{"formula": "amorphous SiO₂ surface with Si-CH₃ species at an areal density of 4.1 nm⁻²", "case": "C atom (in a molecule with no bond to the surface; bonded to 3 F and C; one of 2 alike) of intact adsorbed hexafluoroacetylacetone (enol), coverage 0.69 per nm²", "xc": "PBEsol ΔSCF on r2SCAN+rVV10 geometries", "remark": "not checked against measurements; one small patch, and a learned potential made the glass; at best metastable, as a reacted form is lower", "core-level C 1s binding-energy shift (relative to C bonded to 3 F and C in gaseous Hhfac, 1.32, 1.34, 1.35 and 1.54 Å from its heavy neighbours) [eV]": -1.22}